DFT results

Ge1 Si1 Ti1 [F222], (110) slab, 6.4 Å film
functional: SevenNet-l3i5 (machine-learned potential)
surface energy: 1.5 J/m2

S1 Se1 Te1 Zn3 [P3m1], substitutional bromine on the selenium site (Br_Se) (site 1 of 2), 1 in 6
functional: DFT (r2SCAN)
lattice constant a: 4.082 Å
lattice constant c: 19.93 Å
mean distance from the doped site to its 4 nearest neighbours: 2.696 Å
change in volume per atom: 1.903 %